Calculated properties

Ag in Fm-3m, (001) surface, 6.1 Å film by PBEsol => average nearest-neighbor distance 2.845 angstrom, film thickness t from the outermost nuclear positions 3.995 angstrom, minimum interatomic distance 2.845 angstrom
Mg3MnTe4 in P-4m2, Cu substituting for Mn, 1 in 4 by PBE => a-axis lattice constant 4.526 angstrom, lattice parameter c 12.96 angstrom, average nearest-neighbor distance at the 4-coordinate dopant site 2.649 angstrom, volume change per atom -1.139 %
cubic Cu1 Ge1 Li2 (110) in F-43m, d_slab = 4.2 Å by PBE => theoretical energy band gap 0.0 eV
rhombohedral Cu1 Se2 Zn1 (11-20) in R3m, d_slab = 7.8 Å by LDA (remark: doubtful: it includes the strain energy of another functional's geometry) => surface energy per unit area 0.6 J/m^2